Q: What does r2SCAN+rVV10 with HSE06 band edges give for the PtSSe/W₀.₂₅Mo₀.₇₅Se₂ vdW heterojunction (remark: this method failed a lab check: barrier for holes)?
A: The valence band offset of W0.25Mo0.75Se2 with respect to PtSSe is 0.452 eV.